Calculated properties

- ordered Hf₀.₂₅Ti₀.₇₅O₂ in P2/m, +2.4% biaxial (001) strain at constant perpendicular cell length: PBE energy relative to the unstrained cell 18.89 meV/atom, mean in-plane stress, positive in tension 11.00 GPa
- ordered GaSe₀.₂₅S₀.₇₅, atomically thin sheet, uniaxially strained in-plane by +0.8%, normal to a shortest lattice vector: LDA energy relative to the unstrained cell 0.342 meV/atom, uniaxial stress, positive in tension 0.621 N/m
- ordered TaAs₀.₅P₀.₅ in Imm2, -1% equibiaxial strain in (001): MACE-MPA-0 (machine-learned potential) energy relative to the unstrained cell 4.056 meV/atom, mean in-plane stress, positive in tension -3.989 GPa
- ScCu₃In₂O₆ in C2/m, +1% [010] uniaxial strain: SevenNet-l3i5 (machine-learned potential) energy relative to the unstrained cell 0.495 meV/atom, uniaxial stress, positive in tension 1.136 GPa